| Crystal | Space group | System | Functional | Remark | Result |
|---|---|---|---|---|---|
| hexagonal Au6AgSn | P-6m2 | neutral Ag on the Au site (Ag(Au)) (site 2 of 2), 24-atom cell | PBEsol | doubtful | density of states within about 0.4 eV of the Fermi level 0.285 states/eV per atom |
| trigonal Eu2O2S | P-3m1 | (11-20) face, 7.7 Å film | PBEsol | - | density of states within about 0.2 eV of the Fermi level 1.756 states/eV per atom; spin polarisation near the Fermi level 100 % |